bare, distorted (100) surface of cubic TaN, surface Ta atom (bonded to 5 N, and to C of the adsorbate; 0.5 Å below the adsorbate-free surface's top heavy atom) beside reacted CF4 (split into CF2 (on Ta) and 2 × F (on Ta)), coverage 0.65 per nm²
functional: PBEsol ΔSCF on r²SCAN+rVV10 geometries
remark: its lab check passed, but had no case like this; the thin slab distorts; the surface is metastable, as it has a lower form; the slab is probably too thin, so it may be 0.4 eV off; other products may be lower
Ta 4f7/2 BE shift from the substrate signal: -0.60 eV